Simulation summary

formula, symmetry, case, method, result
Hf3Ru3SiAs2, P-62m, (20-21) surface, DFT-r2SCAN, surface energy 1.77 J/m²
diamond-cubic Ge, Fd-3m, -, DFT-HSE06, calculated least direct gap 0.77 eV; calculated band gap with spin-orbit coupling 0.66 eV